First-principles data

Formula & Case & Method & Remark & Fraction of the b-axis ionic permittivity due to the soft mode & Soft-mode fraction of the ionic dielectric constant along c \\
\hline
SrTiO$_3$ in its perovskite form & (111) film clamped to the lattice of BaSnO3, space group Cc, pseudocubic axes a ≤ b ≤ c & GGA-PBEsol & the same calculation in r2SCAN+rVV10 missed its lab check; the cell is polar, so this may be a frozen ferroelectric's response; r2SCAN+rVV10 missed a lab check of how strain shifts anatase's soft mode; omits the quantum motion that keeps real SrTiO3 non-polar & 0.22 & 0.22 \\